When Ag3CoBr2Cl6 (P-1) is calculated with HSE06, the calculated direct band gap is 0.25 eV.